Si3KrO6 (R-3m) was studied in DFT-r2SCAN, where its net spin moment equals 0.00 μ_B/atom.

Tl₂Ti₂BrCl₅ (C2, monoclinic) was studied in r²SCAN+U+rVV10, where its net spin moment equals 0.00 μ_B/atom.